Q: What does r2SCAN+rVV10 give for MoCl5 adsorbed on a full inhibitor layer of CF3C2H4SH (bound by CF3C2H4SH → C3H4SF3* + ½ H2; 5.9 per nm²) on pristine Mo(110) (in-plane cell area 1.54 nm²)?
A: The shortest distance from the molecule's Cl to an inhibitor's F is 3.17 Å, the height of the precursor's Mo above the undisturbed layer's top heavy atom is 3.0 Å and the net Bader charge of the adsorbed molecule is -0.21 e.